First-principles data

Calculations on BiSbAs in Cm with r²SCAN+rVV10 yield a sunlight absorbed by an opaque piece of 33 %, a daylight through a 10 nm film of 9 %, a width of hyperbolic range of 0.00 eV and a mean interband ε2 from 800 to 2500 nm of 53.
With r2SCAN, we obtain for Pt2ZrIn in Fm-3m a unscreened plasma energy of free electrons of 5.82 eV, a lowest plasmon of 12.61 eV, a sunlight absorbed by an opaque piece of 39 %, a daylight through a 10 nm film of 44 % and a mean interband ε2 from 800 to 2500 nm of 33.